First-principles data

1. SrCo(SeO4)2 (R-3, no. 148): r2SCAN+U energy above hull (E_hull) 51 meV/atom, theoretical density 4.67 g cm⁻³
2. MgSc2HfN4 (P2/m, no. 10): DFT-r2SCAN energy above hull (E_hull) 28 meV/atom, cohesive energy per atom 6.31 eV/atom, theoretical density 6.44 g cm⁻³, formation energy per atom including spin-orbit coupling -1.902 eV/atom